Computed values

compound  case  theory  remark  transition-state energy relative to the gas-phase molecule and pristine glass [eV]
amorphous SiBCN with 8% H (modelled as Si28B24N54C8H10)  reaction Si-C + HF → Si-F + H-C of one molecule with one Si-C bond, lowest found in a search over such bonds  rev-vdW-DF2 on r2SCAN+rVV10 geometries  barely checked against measurements; the glass is a bond-switching model; this glass's gap and easiest reactions may be those of defects; probably about 0.2 eV too low, to judge by coupled cluster on molecules; the molecule may have easier ways to react; the attacked bond doesn't fully break  -0.57